SnV4O12 (space group C2/c) by HSE06 → computed band gap 3.72 eV
Ga2Si2O7 (space group P2_1/c) by r2SCAN → ion-clamped dielectric constant 3.04, min. optical phonon freq. (Γ point) 101 cm-1, highest zone-centre phonon wavenumber with the longitudinal-optical (LO) correction 1235 cm-1
Cu2InBS4 (space group I-4) by HSE06 → computed E_g^dir 2.50 eV, density 4.47 g/cm3, ΔE vs. competing phases 23 meV atom⁻¹
HoCuSeS (11-20) (space group P3m1) by r2SCAN+rVV10 (remark: 4f levels left out) → ionisation energy I at the semilocal level 4.58 eV, depth of the conduction band minimum below the vacuum level in semilocal DFT 3.14 eV